First-principles data

Crystal & Symmetry & Method & ΔE(VB1–VB2) [eV] \\
\hline
Ca3MoO6 & P21/c & r2SCAN & 0.00 \\
Hg3SiTe2F6 & C2/m & r2SCAN+rVV10 & 0.34 \\
VRb3Te2Se2 & #42 & r2SCAN+rVV10 & 0.08 \\
PbO & #19 & r2SCAN & 0.06 \\